First-principles data

Crystal	Case	Functional	Remark	Fermi level, counted upwards from the conduction band minimum, at which the ion takes two electrons and parts into a neutral O vacancy and a distant ion (charge +1) [eV]
Cl on O's site in amorphous InGaZnO4 (cooled at 3 K/ps)	at an O site originally bonded to Ga at 1.87 Å, Zn at 2.06 Å, In at 2.12 Å	HISS	a learned potential made the glass; not checked against measurements; one site in one model	0.43
F on O's site in amorphous In-Ga-Zn oxide (In:Ga:Zn = 1:3:2)	at an O site originally bonded to Ga at 1.84 Å, Zn at 1.98 Å, Ga at 2.01 Å, Zn at 2.16 Å	HSE06	a learned potential made the glass; not checked against measurements; one site in one model	0.07
fluorine-on-oxygen substitutional defect in amorphous indium-gallium-zinc oxide (In:Ga:Zn molar ratio of 3:1:2)	original local environment of the O site: 1 Ga at 1.85 Å, 2 Zn at 2.02 and 2.05 Å, 1 In at 2.11 Å	HSE06	a learned potential made the glass; not checked against measurements; one site in one model	0.58
amorphous indium gallium oxide (2:1 In:Ga) with one O replaced by Cl	site mean	HISS	a learned potential made the glass; not checked against measurements; only 4 of 8 sites gave a value; the sites that gave a value needn't be typical; some of the neutral vacancies are shallow in r2SCAN, and may ionise in a larger cell	0.44
chlorine-on-oxygen substitutional defect in amorphous indium-gallium-zinc oxide (In:Ga:Zn molar ratio of 1:1:2)	site mean	HSE06	a learned potential made the glass; not checked against measurements; the sites that gave a value needn't be typical	0.34
Cl on O's site in amorphous In-Ga-Zn oxide (In:Ga:Zn = 1:3:6)	at an O site originally bonded to Ga at 1.84 Å, Zn at 1.99 Å, Zn at 2.01 Å, Zn at 2.07 Å	r²SCAN	a learned potential made the glass; not checked against measurements; one site in one model	0.49
F on O's site in amorphous In-Zn oxide (In:Zn = 1:3)	at an O site originally bonded to Zn at 1.92 Å, Zn at 1.96 Å, Zn at 1.99 Å, Zn at 2.02 Å	HSE06	a learned potential made the glass; not checked against measurements; one site in one model; includes a lasting rearrangement of the glass	0.92
amorphous indium zinc oxide (5:1 In:Zn) with one O replaced by F	at the oxygen site bound to zinc at 1.86 and 1.98 Å and to indium at 2.04 Å before defect formation	DD-PBE0	a learned potential made the glass; not checked against measurements; one site in one model	0.12
F on O's site in amorphous In-Ga oxide (In:Ga = 1:2)	mean over sites	HSE06 (relaxed in HSE06)	a learned potential made the glass; not checked against measurements	0.39
fluorine-on-oxygen substitutional defect in amorphous indium-gallium-zinc oxide (In:Ga:Zn molar ratio of 3:1:1)	O site originally coordinated by Zn (2.07 Å) and three In (2.12, 2.16 and 2.22 Å)	HSE06	a learned potential made the glass; not checked against measurements; one site in one model	0.69
amorphous gallium zinc oxide (1:2 Ga:Zn) with one O replaced by Cl	O site, d(O–Zn) = 1.90, 1.92, 1.95, 2.04 Å in the pristine structure	DD-PBE0	a learned potential made the glass; not checked against measurements; one site in one model; may include the glass's own relaxation; includes a lasting rearrangement of the glass	-0.80
fluorine-on-oxygen substitutional defect in amorphous indium-gallium-zinc oxide (In:Ga:Zn molar ratio of 2:3:1)	on a fourfold-coordinated O site with Ga (1.95, 2.12 Å) and In (2.13, 2.30 Å) neighbors in the defect-free host	HSE06	a learned potential made the glass; not checked against measurements; one site in one model	0.73